DFT results

Ba2CuN3Zr [P21/c, #14] was studied in r2SCAN+rVV10, where its density equals 5.64 g/cm³, its energy above competing phases equals 58 meV/atom and its cohesive energy equals 5.21 eV/atom.
Within HSE06, Mn2GeWO6 [P-1] is found to have a volume of 10.9 Å³/atom.
H6K2MnNa [P-3m1, #164] was studied in r2SCAN, where its bulk modulus equals 14 GPa.
GdMnO3 [Pnma, #62] was studied in r2SCAN+U, where its largest atomic moment equals 6.85 μB, its magnetisation equals 0.60 T and its lead of parallel spins over the best other order equals -11 meV per magnetic atom.
Cr3PoTe3 [Cm, #8] was studied in r2SCAN, where its shear modulus equals 28 GPa and its Young's modulus equals 70 GPa.
Within r2SCAN, Ga5O4Ru [P-1, #2] is found to have a density of 6.89 g/cm³, an energy above competing phases of 112 meV/atom and a cohesive energy of 4.61 eV/atom.
Zn2BeO3 [Cmc21] was studied in r2SCAN, where its density equals 5.28 g/cm³, its energy above competing phases equals 21 meV/atom and its cohesive energy equals 4.61 eV/atom.
BaMg3O4 [Cm] was studied in r2SCAN, where its volume equals 14.8 Å³/atom.